Computed values

| Formula | Symmetry | Case | Functional | Remark | Result |
|---|---|---|---|---|---|
| zircon (ZrSiO₄) | - | P–N complex (P_Si–N_O), charge -1, spin 1/2, about C1 symmetry, nucleus: O with 1 P at 1.55 Å and 2 Zr at 2.25 to 2.27 Å, 2.27 Å from the atom with the most spin | HSE06 hybrid DFT | this charge is never the stable one | isotropic hyperfine interaction with the oxygen-17 nucleus 6.29 MHz; uniaxial hyperfine constant b of the oxygen-17 nucleus (A∥ = a + 2b) -1.17 MHz; e²qQ/h for ¹⁷O -5.22 MHz; quadrupolar asymmetry parameter ηQ 0.46; Voronoi spin population of the atom 0.038 electrons; s-orbital spin population in the atom's PAW sphere -0.001 electrons |
| C | Fd-3m | Zn on C's site, neutral, 2 unpaired electrons, 1e20 defects/cm³ | HSE06 (partly with r2SCAN force constants) + T-matrix and Boltzmann transport | the same calculation in r2SCAN missed its lab check; leaves out scattering by the defect's spin or reorientation; rough, as its spin state depends on the k-points | mean phonon-defect scattering rate at 4 THz (force-constant perturbation only) 19 ns⁻¹; mean phonon-defect scattering rate at 6 THz (force-constant perturbation only) 360 ns⁻¹; mean phonon-defect scattering rate at 8 THz (force-constant perturbation only) 630 ns⁻¹; mean phonon-defect scattering rate at 12 THz (force-constant perturbation only) 180 ns⁻¹; mean phonon-defect scattering rate at 16 THz (force-constant perturbation only) 230 ns⁻¹; mean phonon-defect scattering rate at 24 THz (force-constant perturbation only) 130 ns⁻¹ |
| reaction Hf(CH3)Cp2* → HfCp2* + CH3* on Hf/N-terminated HfN(100) | - | - | optB88-vdW//rev-vdW-DF2 | this method puts whole depositions too far uphill | reaction energy for separately adsorbed reactants and products -0.24 eV |
| beta-Si3N4 | P63/m | Ge on Si's site next to Ge on Si's site, charge -1, spin 1/2, about C1 symmetry, nucleus: Si with 4 N at 1.65 to 1.74 Å, 3.02 Å from the atom with the most spin | HSE06 hybrid DFT | this charge is never the stable one | Voronoi spin population of the atom 0.029 electrons; s-orbital spin population in the atom's PAW sphere 0.004 electrons; net p-electron spin within the atom's projector augmented-wave sphere 0.010 electrons; d contribution to the site's PAW-sphere spin magnetisation 0.008 electrons |
| one Hf atom on a perfect, vacancy-free 1T-SnS₂ ML sheet (freestanding) | - | - | r2SCAN+rVV10 | this method missed its lab check; may not be converged; a lower state that displaces an atom of the sheet isn't counted | depth of the deepest binding site below the free-atom energy (positive if bound) 6.60 eV; adsorption energy at the most stable site relative to bulk Hf, negative if more stable than the bulk 0.08 eV |
| HfZrO₄ (HZO) | Pc | F–Al complex (F_O–Al_Hf), polar orthorhombic phase, Hf and Zr in alternate (001) planes, charge -1, spin 1/2, on the O site with 2 Hf and 1 Zr at a mean 2.11 Å, about C1 symmetry, nucleus: Zr with 7 O at 2.04 to 2.30 Å, 3.55 Å from the atom with the most spin | HSE06 hybrid DFT | hardly checked against measurements for such a metal; much of the isotropic part may be the PAW potential's error; the isotropic part is numerically unsure by about 3 MHz; the orbital term is left out, and may be large; the isotropic part lacks core polarization | ⁹¹Zr Fermi contact term A_iso -9.46 MHz |
| rutile tin dioxide | - | Al–Al complex (Al_Sn–Al_Sn), charge 0, spin 1, about C1 symmetry, nucleus: Sn with 6 O at 2.05 to 2.21 Å, 2.21 Å from the atom with the most spin | HSE06 hybrid DFT | the isotropic part lacks core polarization | ¹¹⁹Sn isotropic hyperfine parameter 77.4 MHz; A_dip(¹¹⁹Sn) (A∥ = A_iso + 2A_dip) 3.88 MHz |
| monoclinic zirconia | - | Nb–Cl complex (Nb_Zr–Cl_O), charge 0, spin 1, on the O site with 3 Zr at a mean 2.09 Å, about C1 symmetry, nucleus: O with 2 Zr at 2.04 to 2.08 Å and 1 Nb at 2.16 Å, 2.16 Å from the atom with the most spin | r2SCAN on HSE06 geometries | - | e²qQ/h for ¹⁷O -1.85 MHz; Voronoi spin population of the atom 0.057 electrons |
| a-GaZnO (Ga:Zn = 2:1) | - | Zn atom (bonded to 4 O; 3.89 Å from the defect) at interstitial H (charge -1; as H on metal; nearest metals Ga at 1.5 Å, Zn at 2.4 Å, Ga at 2.5 Å, Ga at 2.9 Å and Ga at 3.3 Å) | HSE06 on r2SCAN geometries | such values missed their lab check; a learned potential made the glass; usually not the lowest form at this charge | C_Q(⁶⁷Zn) 23.6 MHz |
| excess oxygen atom in a-Ru₄₆W₂₈N₂₆ | - | mean over cells, without zero-point energy | PBEsol on rescaled r2SCAN geometries | not checked against measurements; leaves out a cell with no converged saddle; for H in metallic glasses such barriers are mostly above the measured ones; a learned potential made the glass | activation energy Qp for permeation from gaseous triplet O₂ on a per-atom basis -0.11 eV |
| a-InZnO (In:Zn = 1:3) | - | Zn atom (bonded to 4 O; 2.93 Å from the defect) at an O vacancy holding one H (charge -1; as H on metal; the missing O was bonded to 1 In and 3 Zn; nearest metals Zn at 1.9 Å, Zn at 2.1 Å, Zn at 2.1 Å, In at 2.2 Å and Zn at 3.1 Å) | LAK on r2SCAN geometries | such values missed their lab check; a learned potential made the glass; it may ionize in a larger cell; metals trap two of the electrons, and in HSE06 such forms are almost never as stable as charge +1 | C_Q(⁶⁷Zn) 16.6 MHz |
| amorphous InGaZnO₄ with 6.9 OH/nm² | - | reaction O-MoF5* + H2O → O-MoF4(OH)* + HF (co-reactant's ligand exchange; following O-H* + MoF6 → O-MoF5* + HF; the grafted Mo is bonded to one O and one OH of the surface), 1.16 nm² cell | transition-state theory on r2SCAN+rVV10 | this method missed its lab check on barriers; a higher saddle may lie on the way; one patch of a glass that a learned potential made; the products lie above the transition state; the saddle may be that of another motion | lg(r/s⁻¹) per free surface site, gas → TS, 1 Torr, 200 °C 4.9; lg(r/s⁻¹) per free surface site, gas → TS, 1 Torr, 300 °C 4.5; lg(r/s⁻¹) per free surface site, gas → TS, 1 Torr, 400 °C 4.2; common logarithm of the rate constant in s⁻¹ for the adsorbed reactant to cross the barrier at 100 °C 3.4; common logarithm of the rate constant in s⁻¹ for the adsorbed reactant to cross the barrier at 200 °C 5.6; common logarithm of the rate constant in s⁻¹ for the adsorbed reactant to cross the barrier at 300 °C 7.0 |
| RuAl (ruthenium aluminide) | Pm3̄m | In-on-Al substitution (In_Al) | r2SCAN meta-GGA | not checked against measurements | solution energy of In relative to bulk In and bulk Al 2.05 eV |
| a-GaZnO (Ga:Zn = 1:2) | - | O atom (bonded to 2 Ga and 1 Zn; to 2 Ga and 2 Zn without the defect; 3.08 Å from the defect) at an O vacancy (charge +2; the missing O was bonded to 1 Ga and 2 Zn; nearest metals Ga at 1.9 Å, Zn at 2.6 Å, Zn at 3.0 Å, Ga at 3.0 Å and Zn at 3.6 Å) | LAK on r2SCAN geometries | such values missed their lab check; a learned potential made the glass | oxygen-17 quadrupolar coupling C_Q 5.12 MHz |
| overall deposition reaction Rh(CH₂CHCH₂)(CO)₂(g) + 7/2 O₃(g) → Rh(s) + 5 CO₂(g) + 5/2 H₂O(g) | - | - | ωB97M-V with measured sublimation enthalpies | this method missed its lab check | ΔH_rxn(298 K) -31.12 eV |
| amorphous Al2O3 on amorphous InGaZn4O7 | - | added S atom (bonded to 3 O at 1.47 to 1.59 Å; 0.9 Å into the amorphous Al2O3 from the interface) at an O vacancy with added S (charge +6; 0.9 Å into the amorphous Al2O3 from the interface) in a stack | r2SCAN ΔSCF on HSE06 geometries | atoms' shifts narrowly missed their lab check; one small model of the interface; includes a wider rearrangement of the stack; an unsure alignment; atoms move off their sites; the passivant doesn't stay bonded at the defect | core-level S 2p3/2 binding energy (on a scale that puts the mean O 1s line of the amorphous Al2O3 at 531 eV, calibrated to one measured line of each element) 169.04 eV |
| HCOOH adsorbed on Ru(0001) precovered with 1.3 chd per nm² | - | 1.59 nm² cell, chd: 1,3-cyclohexadiene | r2SCAN+rVV10//rev-vdW-DF2 | the same calculation in rev-vdW-DF2 missed its lab check on clean surfaces; the search may have missed a lower arrangement of the layer | adsorption energy (negative values indicate binding) -0.95 eV |
| the gas-phase dissociation Ti(C5Me5)H3 → Ti(C5Me5)H2 + H | - | - | B2GP-PLYP-D3(BJ)//ωB97X-D3(BJ) | not checked against measurements | BDE(0 K) 2.51 eV |
| bixbyite indium oxide | Ia3̄ | N–N complex (N_O–N_O), charge +2, spin 1, about C2 symmetry, nucleus: O with 4 In at 2.10 to 2.28 Å, 3.25 Å from the atom with the most spin, mean of 2 alike | HSE06 hybrid DFT | - | isotropic hyperfine interaction with the oxygen-17 nucleus -4.50 MHz; uniaxial hyperfine constant b of the oxygen-17 nucleus (A∥ = a + 2b) -1.25 MHz; e²qQ/h for ¹⁷O -1.62 MHz; quadrupolar asymmetry parameter ηQ 0.35; Voronoi spin population of the atom 0.014 electrons; s-orbital spin population in the atom's PAW sphere 0.001 electrons |
| the product complex of the gas-phase abstraction Ta(CH3)3Cl2 + NH2 → Ta(CH2)(CH3)2Cl2 + NH3 | - | doublet | ωB97M-V//ωB97X-D3(BJ) | not checked against measurements | enthalpy at 298 K with respect to the infinitely separated reactants -88.7 kJ mol⁻¹ |
| H-covered Si(110) (one H on each first-layer Si) after incorporating 4.8 HF units per nm² of surface | - | recoil ejection of H from the surface, kick along the outward normal to the H atom, which has 1 H-Si bond to the surface and lies 0.05 Å below the highest atom, 1.25 nm² cell at 0 K, one trajectory after a recoil of 4.338 eV | r2SCAN molecular dynamics | - | perpendicular kinetic energy E⊥ of H at 1.93 fs 3.51 eV; perpendicular kinetic energy E⊥ of H at 4.21 fs 2.05 eV; perpendicular kinetic energy E⊥ of H at 7.24 fs 0.95 eV; perpendicular kinetic energy E⊥ of H at 11.22 fs 0.49 eV; perpendicular kinetic energy E⊥ of H at 17.9 fs 0.25 eV |
| W substituting for Sc at the coincidence interface of Al3Sc(111) with two sheets of graphene | - | one solute atom per 0.87 nm², matched at 3:16 surface cells, rotated by 30°, graphene strained by 1.8% and 1.8% | r2SCAN+rVV10 | not checked against measurements; an idealized interface, with no sites tried inside the graphene | E_seg,FS (substitutional site in bulk Al₃Sc, solute on the Al₃Sc fracture surface, negative if favourable) -1.09 eV |
| vacancy-compensated, anion-doped Pca2₁ ZrO₂ with N on 3.12% of anion sites and 1.56% of O sites empty | - | (001) film at 0% biaxial strain, Zr32O61N2 cell, uniform polarization reversal with the polar and spacer layers swapping roles | HSE06 on r2SCAN+rVV10 geometries | - | computed band gap (at the transition state) 4.4 eV |
| diamond-cubic germanium | - | Ga–Bi complex (Ga_Ge–Bi_Ge), at the measured lattice, charge 0, atom: Ge with 1 Ga at 2.40 Å and 3 Ge at 2.44 Å, 2.4 Å from the defect | PBEsol ΔSCF on r2SCAN geometries | such values missed their lab check; one k-point can split like atoms by about 0.3 eV | Ge 2p core-level shift relative to the perfect crystal -0.24 eV |
| a-InZnO (In:Zn = 1:2) | - | In atom (with a share of the trapped electrons; neighbours O at 2.15, 2.16, 2.21, 2.34 and 2.35 Å; nearest metal In at 2.86 Å; 2.86 Å from the defect) at interstitial H (charge -1; as a hydroxyl; nearest metals Zn at 2.2 Å, Zn at 2.2 Å, Zn at 2.6 Å, In at 2.7 Å and In at 2.9 Å) | r2SCAN meta-GGA | such values missed their lab check, which had only other elements; a learned potential made the glass; it may ionize in a larger cell; metals trap two of the electrons, and in HSE06 such forms are almost never as stable as charge +1 | ¹¹⁵In quadrupolar coupling constant C_Q 109 MHz; ηQ 0.55 |
| W(110) surface with a 1/2 ML (2×1) oxygen overlayer in threefold sites | - | F atom (in F5Mo; bonded to Mo, and to W of the surface; one of 2 alike) of reacted MoF6 (split into F5Mo (on O and W) and F (on W)), coverage 0.88 per nm² | RPBE ΔSCF on r2SCAN+rVV10 geometries | not checked against measurements; other products may be lower | F 1s binding energy shift relative to F bonded to Mo in gas-phase MoF₆ (work function of the adsorbate-free surface added) -3.53 eV |
| alpha-quartz GeO2 | P3121 | N on O's site next to Y on Ge's site, in its lowest form at each charge | DD-r2SCAN | the pair may not be bound; not checked against measurements | lowest eigenvalue of the elastic dipole tensor in charge state -2, with the Fermi level at the VBM (positive for lattice expansion) -2.0 eV; intermediate principal value of the elastic dipole tensor (positive = expansive) for charge state -2, Fermi level at the VBM 3.5 eV; highest principal component of the elastic dipole tensor, P_max (charge state -2, Fermi level at the valence band maximum, positive for expansion of the host) 8.7 eV |
| fivefold-coordinated site on GaF₃(011̄2) | - | reaction GaH2* + F* + H2(g) → GaH3* + HF(g) at a top Ga atom (originally bonded to 5 F), 2.01 nm² cell | rev-vdW-DF2//r2SCAN+rVV10 | not checked against measurements; a state may be metastable | energy of reaction for ligand uptake 1.13 eV |
| zinc-blende GaP | F-43m | Bi on P's site, with the pure elements as reservoirs | r2SCAN with HSE06 band edges | not checked against measurements | formation energy with the Fermi level at midgap 1.95 eV; ground-state defect charge for EF − EV = Eg/2 0.00 e |
| Ni (nickel) | Fm3̄m | freestanding 1.73-nm-thick (100)-oriented thin film, 10 atomic layers | r2SCAN on rescaled PBEsol geometries | a lower magnetic state may have been missed | largest local magnetic moment on any atom 0.81 μ_B; minimum atomic magnetic moment m_min (negative when opposite to the largest moment) 0.74 μ_B; signed sum of atomic magnetic moments in the 10-atom cell 7.58 μ_B |
| a-InGaO (In:Ga = 3:1) | - | O atom (bonded to 1 In and 2 Ga; 2.32 Å from the defect) at interstitial H (charge -1; as H on metal; nearest metals In at 1.8 Å, In at 2.3 Å, Ga at 2.4 Å, Ga at 2.6 Å and Ga at 2.9 Å) | HSE06 on r2SCAN geometries | such values missed their lab check; a learned potential made the glass; it may ionize in a larger cell; usually not the lowest form at this charge | oxygen-17 quadrupolar coupling C_Q 5.92 MHz |
| B1 magnesium oxide | - | N–Li complex (N_O–Li_Mg), charge -1, spin 1/2, about C4v symmetry, nucleus: O with 6 Mg at 2.07 to 2.13 Å, 3.01 Å from the atom with the most spin, mean of 4 alike | PBEsol on HSE06 geometries | - | isotropic hyperfine interaction with the oxygen-17 nucleus 1.86 MHz; uniaxial hyperfine constant b of the oxygen-17 nucleus (A∥ = a + 2b) -0.14 MHz; e²qQ/h for ¹⁷O 0.38 MHz; Voronoi spin population of the atom -0.002 electrons |